Computed values

Crystal; Case; Functional; d(Si–Si) at the TS (bond formed) [Å]; TS distance between the H and Si atoms that become bonded [Å]; Transition-state interatomic distance of the Si–H bond broken in the reaction [Å]; Lower bound on the magnitude of the imaginary frequency at the transition state [1/cm]
clean Si(001)-2×1, strained by +1.5% in its plane; reaction SiH4(g) → SiH3* + H* (dissociative adsorption) at the two atoms of one dimer (bare Si and bare Si), 2.44 nm² cell; r2SCAN+rVV10; 2.82; 1.61; 1.70; 161